DFT results

Q: What does r²SCAN + transition-state theory with r²SCAN vibrations give for lanthanum disilicide [I41/amd, no. 141] (stoichiometric composition) (remark: this method missed its lab check on diffusion in compounds; leaves out a mechanism that could be faster; a lower path may exist)?
A: The local Arrhenius slope −k_B ∂ln D/∂(1/T) at 300 °C for net-transport, non-tracer D of La along c is 3.35 eV, the log₁₀(D_c / cm² s⁻¹) for net La transport at 100 °C (non-tracer) is -45.7, the log₁₀(D_c / cm² s⁻¹) for net La transport at 300 °C (non-tracer) is -29.9, the log₁₀(D_c / cm² s⁻¹) for net La transport at 400 °C (non-tracer) is -25.5, the D_0 of La for net transport (not tracer), ∥ c is 0.4 cm²/s and the V_a of D_La parallel to the c-axis (net-transport diffusivity, not tracer) is 1.87 atomic volumes.